1. monoclinic HfO2 (P21/c), As on O's site, threefold O site, charge +5, As relaxed off the site, like an interstitial beside a vacancy, no free-carrier scattering, 1e20 defects/cm³, averaged over directions: PBEsol (partly with r2SCAN force constants) + T-matrix and Boltzmann transport (remark: the same calculation in r2SCAN missed its lab check on dopants that give free carriers; the defect's scattering is probably a little low; the host's anharmonic force constants fit less well than usual) LTC at 300 K with a 20 nm boundary MFP 3.89 W/(m K), LTC at 300 K with a 100 nm boundary MFP 5.40 W/(m K), LTC at 300 K with a 1000 nm boundary MFP 7.30 W/(m K)
2. α-quartz SiO2 (P3_221, No. 154), C replacing O paired with F replacing O, overall spin moment 0 μB when the defect charge is +3, 1 μB when it is +2: r2SCAN (remark: one charge is never the lowest (negative U); the pair isn't bound at some charges; an unsure charge correction) mass-weighted displacement ΔQ between charge states +3 and +2 1.96 amu^½ Å, maximum displacement of any atom between the q = +3 and q = +2 geometries 0.18 Å